Calculated properties

beta-Si3N4 in P63/m, Ge on N's site, charge 0, spin 1/2, on the N site with 3 Si at a mean 1.73 Å, about C3h symmetry, nucleus: N with 3 Si at 1.73 Å, 5.77 Å from the atom with the most spin, mean of 2 alike
functional: r2SCAN on HSE06 geometries
remark: this charge is never the stable one
quadrupole coupling eQVzz/h of ¹⁴N: -2.29 MHz
net spin on the atom (in its Voronoi cell): 0.005 electrons